Computed values

Calculations on Ag1 Pd6 Sn1 (P4/mmm, #123) with r2SCAN yield a Sn 5p orbital occupancy per atom of 2.4 and a centroid of the occupied Sn 5p PDOS (E_F = 0) of -4.26 eV.
With r2SCAN, we obtain for Ni6SnSi (P4/mmm) a ΔE_f of -0.27 eV/atom.
With r2SCAN, we obtain for Al1 Ba1 Cu2 (P63/mmc, #194) an elastic modulus c11 of 124 GPa, an elastic modulus c12 of 43.4 GPa, an elastic modulus c13 of 17.6 GPa, an elastic modulus c33 of 91.8 GPa and an elastic modulus c44 of 8.2 GPa.
With r2SCAN, we obtain for Al8 Hf2 Pd1 (P4/mmm, #123) a Pd quadrupolar coupling constant C_Q (absolute value) of 72.6 MHz and a highest nuclear quadrupole resonance frequency of palladium of 21.8 MHz.
Calculations on Al4 Cu2 La1 Ni1 (R-3m, #166) with r2SCAN yield a Cu 3d orbital occupancy per atom of 9.7, a centroid of the occupied Cu 3d PDOS (E_F = 0) of -3.90 eV, an Al 3p orbital occupancy per atom of 2.4 and a centroid of the occupied Al 3p PDOS (E_F = 0) of -3.60 eV.
Calculations on Br6 Co1 V1 (C2/m, #12) with r²SCAN+U+rVV10 yield a ΔE_f of -0.71 eV/atom.
With r2SCAN, we obtain for Ru2 Sc1 Zr1 (P4/mmm, #123) an average volume per atom of 16.8 A^3/atom.
With r2SCAN, we obtain for Mg14CoGa (Amm2) a largest magnetic moment from the spin density integrated over an atomic sphere of 1.81 μB.
With r²SCAN+rVV10, we obtain for Ba1 Cd1 Sb1 (C2/m, #12) an average volume per atom of 35.3 A^3/atom.
Calculations on ZrTi2PdO (I4/mcm) with r2SCAN yield an EFG tensor eigenvalue V_zz for Zr of 3.50 ×10²¹ V/m², a η_Q(Zr) of 0.00, a Zr quadrupolar coupling constant C_Q (absolute value) of 14.9 MHz, a highest nuclear quadrupole resonance frequency of zirconium of 4.47 MHz, an EFG tensor eigenvalue V_zz for Ti of 1.70 ×10²¹ V/m² and a η_Q(Ti) of 0.42.
Calculations on H6 Li4 Rh1 (R-3c, #167) with r2SCAN yield a ΔE_f of -0.44 eV/atom.
With r²SCAN+rVV10 shifted to the HSE06 gap, we obtain for Bi1 Rb1 Se2 (R-3m, #166) a calculated blueshift of the absorption onset from the bandgap of 0.55 eV, an absorption threshold for vertical transitions at α = 10 μm⁻¹ of 2.47 eV, an absorption coefficient at 589 nm from direct transitions of 0.00 per μm and a photovoltaic efficiency limit of a 0.5 μm film from direct optical transitions of 13.2 %.
With r2SCAN, we obtain for CuSe2 (Pa-3) an average partial charge on copper by Bader partitioning of 0.54 e and an average partial charge on selenium by Bader partitioning of -0.27 e.
With r²SCAN+U, we obtain for Ba2CeNbO6 (C2/m) a calculated lowest direct bandgap of 0.52 eV.
With r2SCAN, we obtain for Co2 Fe5 (C2/m, #12) a volume dependence of the magnetic moment, ∂ln m/∂ln V of 0.44 and a K of 194 GPa.
With r²SCAN+U, we obtain for Cl4 H2 Ni5 O16 Se6 (C2/c, #15) a μ_0M_s of 0.045 T.
Calculations on CaLaRhCu (Amm2) with r2SCAN yield a mean Bader basin volume V_Bader of Ca of 15.0 Å³, a mean Bader basin volume V_Bader of La of 24.4 Å³, a mean Bader basin volume V_Bader of Rh of 29.0 Å³ and a mean Bader basin volume V_Bader of Cu of 25.6 Å³.
Calculations on Ge1 Ni2 Sc1 (Cmcm, #63) with r2SCAN yield an average partial charge on scandium by Bader partitioning of 1.59 e, an average partial charge on nickel by Bader partitioning of -0.58 e and an average partial charge on germanium by Bader partitioning of -0.42 e.
With r2SCAN, we obtain for Ta6WRu5 (Immm) an EFG tensor eigenvalue V_zz for W of 1.87 ×10²¹ V/m² and a η_Q(W) of 0.84.
With r²SCAN+U, we obtain for Br8 Li2 Pb1 U1 (P-1, #2) an average volume per atom of 33.5 A^3/atom.
With r²SCAN+rVV10, we obtain for C10H16N4Se3 (P21, #4) a m_e* at 5° from a of 2.8 m0, an effective electron mass in the b direction of 3.9 m0 and an effective mass of electrons at an angle of 5° to the normal of the ab plane of 12 m0.
Calculations on NiAsO4 (I41md) with r²SCAN+U yield a ratio of bulk to shear moduli (K/G) of 2.02, a longitudinal elastic wave velocity (v_l) of 7.34 km s⁻¹, a transverse acoustic velocity of 4.01 km s⁻¹, a mean sound velocity v_m of 4.47 km s⁻¹, a Debye temperature of 632 K and a κ_min of 1.9 W/m-K.
With r²SCAN+U shifted to the HSE06 gap, we obtain for Cs1 F5 Mo1 (C2/c, #15) a refractive index for 589 nm light polarised parallel to the c-axis of 1.53, an index of refraction along b at a wavelength of 589 nm of 1.59 and a real part of the refractive index for E ∥ a at 589 nm of 1.59.
Calculations on La2 Rh1 Zn1 (P21/m, #11) with r2SCAN yield a plasma energy of 3.11 eV, a v_F,rms of 3.69 ×10⁵ m/s, a resistivity–mean free path product (ρλ) of 20.1 ×10⁻¹⁶ Ω m², a minimum plasma energy ħω_p of 2.87 eV, an ω_p,max of 3.35 eV and a ρλ product along the best axis of 17.2 ×10⁻¹⁶ Ω m².